First-principles data

## SnGeCr2Te6, sheet
DFT (PBEsol) results
E_form: -0.1 eV atom⁻¹

## monoclinic Hf5ZrC5N in Cm, #8
PET-MAD-S 1.6 (machine-learned potential) results
E_form: -1.3 eV atom⁻¹

## antifluorite dimagnesium stannide in Fm-3m, #225
DFT (r2SCAN) results
remark: doubtful: it includes the strain energy of another functional's geometry
E_form: -0.2 eV atom⁻¹
lab value: formation enthalpy = -76.57 kJ/mol (antifluorite, 300 K)

## monoclinic Al3In3AsP5 in Cm, #8
PET-OMAD-S (machine-learned potential) results
E_form: -0.4 eV atom⁻¹

## 3R-MoSSe in R3m
SevenNet-0+D3(BJ) (machine-learned potential) results
E_form: -0.9 eV atom⁻¹

## NbMoV8Si6 in I-42m
DFT (LDA) results
E_form: -0.6 eV atom⁻¹

## orthorhombic La3ThZn2 intermetallic in Fmm2, #42
DFT (PBEsol) results
E_form: -0.1 eV atom⁻¹

## trigonal SnTiSi2O8 in P3m1, #156
DFT (PBEsol) results
E_form: -2.5 eV atom⁻¹